Computed values

With DFT-r2SCAN, we obtain for copper (Cu) in Fm$\bar{3}$m ((110)[001] shear loading, all other σ$_{ij}$ = 0) (remark: past the first instability in r2SCAN) a length of the most stretched Cu–Cu bond at 21% shear strain of 2.772 Å, a length of the most stretched Cu–Cu bond at 24.5% shear strain of 2.829 Å, a length of the most stretched Cu–Cu bond at 26.4% shear strain of 2.865 Å, a length of the most stretched Cu–Cu bond at 28% shear strain of 2.897 Å, a length of the most stretched Cu–Cu bond at 29.8% shear strain of 2.935 Å and a length of the most stretched Cu–Cu bond at 31.5% shear strain of 2.976 Å.